Simulation summary

[RPBE//rev-vdW-DF2] CH₂C* → CH₂* + C* on Mo(111) (remark: not checked against measurements): Δ_rE for separately adsorbed species = 0.30 eV
[r2SCAN+rVV10] clean W(110), reaction MoF6 → MoF5* + F* at a full inhibitor layer of butanethiol (bound by BuSH → C4H9* + S* + ½ H2; 2.7 per nm²), less one molecule per cell,, 1.48 nm² cell (remark: not checked against measurements): reaction energy from the separated reactants to the adsorbed products = -4.21 eV
[r2SCAN+rVV10] In₂O₃ glass, reaction In-O + H2O → In-OH + H-O of one molecule with one In-O bond, at one 2.07 Å bond picked for a low transition state and for a low product, with the attacked In bonded to 5 O, and the leaving O to 3 In at angles of 90° and 143° to the bond (remark: this method missed its lab check on reaction energies; a learned potential made the glass; other bonds change too; the search is unsure in glasses with a metal; the attacked bond doesn't fully break): energy of reaction from the separated gas molecule and glass, negative when energetically favored = -0.64 eV
[optB88-vdW//rev-vdW-DF2] elementary step SiFI₃* + * → SiI₃* + F* on CoSi₂(111) with Si termination (remark: not checked against measurements): Δ_rE for separately adsorbed species = -0.62 eV
[RPBE//rev-vdW-DF2] dissociation step *CHCHCHC → *CHCHC + *CH on the (111) facet of Rh (remark: not checked against measurements): Δ_rE for separately adsorbed species = -0.01 eV
[RPBE//rev-vdW-DF2] the reaction SiF2CH3* → CH3* + SiF2* on Si-terminated NiSi2(111) (remark: not checked against measurements): Δ_rE for separately adsorbed species = 0.29 eV
[ωB97M-V//r2SCAN+rVV10] clean m-HfO₂(001), etch step HCl(g) → Cl (on 2 Hf) + H (on 1 O) (HCl splitting its H-Cl bond, starting over Hf and O), 1.06 nm² cell (remark: not checked against measurements; the surface is metastable, as it has a lower form): energy of reaction, separated reactants to product = -2.34 eV
[rev-vdW-DF2] the reaction CH3C(C)CC(CH)CH3* → CH3C(C)CH* + CH3CC* on Ru(10-11) (remark: not checked against measurements): Δ_rE for separately adsorbed species = -0.50 eV